Compound  Functional  Remark  Si–V pair migration energy (Mo sites) [eV]
volume diffusion of Si in BCC Mo  DFT-PBEsol  the same calculation in r2SCAN missed its lab check  1.24